r2SCAN+rVV10 with HSE06 band edges run on orthorhombic Cu3Sn (100)/trigonal HfS2 (0001) Schottky contact (remark: this method failed a lab check: a barrier's change between two metals on one substrate) finished: electron barrier = 0.26 eV, hole barrier = 1.58 eV
r2SCAN+rVV10 run on I4/mmm Pa(110) on P-6m2 WN(0001) finished: work of separation = 5.14 J/m², shortest distance across = 2.29 Å, contact potential = -3.54 eV
r2SCAN+rVV10 run on R-3c LaAlO3(11-20), distorted by relaxation, on Fm-3m CoSi2(110) (remark: an idealized interface; this method failed its lab check) finished: inverse interface capacitance with relaxed ions = -0.9 m²/F, added equivalent oxide thickness with relaxed ions = -0.3 Å
r2SCAN+rVV10 with HSE06 band edges run on cubic Sc3InN (111)/orthorhombic SiS2 (100) Schottky contact (remark: this method failed a lab check: a barrier's change between two metals on one substrate) finished: electron barrier = 1.33 eV, hole barrier = 2.55 eV
a dielectric-dependent hybrid + SOC run on LaAl0.75Sc0.25O3/Ba0.5Pb0.5TiO3 heterostructure, coherently strained to (001)-oriented SrTiO3 (remark: this method failed a lab check: barrier for electrons) finished: electron barrier from the first layer into the second = -2.591 eV
r2SCAN with HSE06 band edges run on BP (001) contacted by PdSn3 (remark: this method failed its lab check) finished: electron barrier = 0.73 eV, hole barrier = 1.22 eV
r2SCAN+rVV10 run on cubic TmMg (100)/rock-salt KH (100) stack finished: shortest distance across = 2.06 Å, interface dipole = 2.58 eV
r2SCAN+rVV10 run on interface between Ir (111) and Sc-terminated ScB2 (0001) finished: spacing = 2.27 Å